Calculated properties

[harmonic transition-state theory on RPBE//rev-vdW-DF2] bond-breaking step N2O* → NO* + nitrogen adatom on molybdenum (110) with a preadsorbed C6H6 density of 1.7 nm⁻², 1.75 nm² cell (remark: an adsorbed state may be short-lived; it may split as it lands; the barrier may be too high, as the path starts above the reactants' lowest state; the layer rearranges into a higher form than its reference, and a lower one may exist; a lower path, on which other bonds change too, may exist): log10 of the forward rate constant in s⁻¹ at 200 °C = 7.4, log10 of the forward rate constant in s⁻¹ at 300 °C = 8.5, log10 of the forward rate constant in s⁻¹ at 400 °C = 9.2
[harmonic transition-state theory on rev-vdW-DF2] NbCl5* → NbCl4* + Cl* on Nb-precovered, Si-terminated NbSi2(10-12) (16.9 Nb/nm²), 1.53 nm² cell (remark: this method missed its lab check on clean surfaces' barriers; the surface itself rearranges; the layer rearranges into a lower form than its reference; an adsorbed state may be short-lived; it may split as it lands; counts from the reactant's rearranged layer; the top may be too high, as its layer is in a higher form than the reactant's; the layer is metastable; only an estimate, as no saddle converged; may be too fast, as any rise to the separated fragments isn't counted): log10 of the forward rate constant in s⁻¹ at 200 °C = 12.0, log10 of the forward rate constant in s⁻¹ at 300 °C = 12.0, log10 of the forward rate constant in s⁻¹ at 400 °C = 12.1